Computed values

crystal; symmetry; case; theory; remark; result
non-crystalline TiO2 with 4.1 surface OH groups per square nanometer; -; "MoCl5 adsorbed on a full inhibitor layer of aniline (bound by aniline + OH* → C6H6N* + H2O; 2.7 per nm²), 1.46 nm² supercell, gas pressure 10 Pa"; transition-state theory on HSE06-D3(BJ)//r2SCAN+rVV10; "not checked against measurements; its electronic state is in doubt; one patch of a glass that a learned potential made; with estimated vibrations"; log10 of the equilibrium fractional coverage by the intact molecule, ignoring reactions (400 °C) -2.5
gas-phase reaction SbEt3 + NH3 → SbEt2(NH2) + C2H6; -; -; transition-state theory on ωB97M-V//PBE0-D3(BJ); "not checked against measurements; the barrier from the reactants' complex may be much higher"; "log10 of the rate per molecule in s⁻¹ under 100 Pa of the co-reactant (200 °C) -19.8; log10 of the rate per molecule in s⁻¹ under 100 Pa of the co-reactant (300 °C) -15.9; log10 of the rate per molecule in s⁻¹ under 100 Pa of the co-reactant (400 °C) -13.1"
HfI4 adsorbed on fluorinated monoclinic HfO2(-111), with 18.3 F per nm²; -; coverage 0.76 per nm², intact; r2SCAN+rVV10; "not checked against measurements; the surface is metastable, as it has a lower form; at best metastable, as a reacted form is lower in r2SCAN+rVV10; a bond of the surface opens"; adsorption energy (negative if bound) -1.00 eV
tetragonal Ti2CN; I41/amd, #141; interstitial aluminum diffusion, atomically ordered alloy; HSE06 on r2SCAN geometries; "not checked against measurements; a hybrid on so coarse a k-mesh is unreliable in a metal"; migration barrier (along [100]) 1.24 eV